DFT results

SevenNet-l3i5+D3(BJ) (machine-learned potential) gives ordered Sc0.8Al0.2N (R-3m, #166) an E_form of -1.93 eV per atom.
MACE-MPA-0 (machine-learned potential) gives InY2AlN4 (P3m1) (P3m1 order with 10% unlike pairs) an E_form of -0.98 eV per atom.
PBEsol+D3(BJ) predicts that Ga4N3P (Imm2) (remark: doubtful: it includes the strain energy of another functional's geometry) has an E_form of -0.05 eV per atom.
DFT (LDA) gives In2AlPSb2 (I-4m2, #119) an E_form of -0.15 eV per atom.
PET-OMAD-S (machine-learned potential) predicts that ordered In0.5Ga0.375Al0.125N (Pm, #6) has an E_form of -0.38 eV per atom.
MACE-MPA-0 (machine-learned potential) gives CuAlSi2O6 (C2/c) an E_form of -2.61 eV per atom.
DFT-PBEsol predicts that PtNiGe (Pm) (remark: doubtful: it includes the strain energy of another functional's geometry) has an E_form of -0.31 eV per atom.
DFT-r2SCAN predicts that ordered PbZr0.5Ti0.5O3 (P4/mmm, #123) (remark: doubtful: it includes the strain energy of another functional's geometry) has an E_form of -2.62 eV per atom.